BaMgI4 (P4/nbm)
functional: HSE06 hybrid DFT
calculated electronic band gap: 4.49 eV